Simulation summary

According to DFT (LDA), the (110) surface of MgHfZrAg (space group P4mm) (8.9 Å film) has a DOS within ~0.2 eV of E<sub>F</sub> of 0.932 states/eV per atom.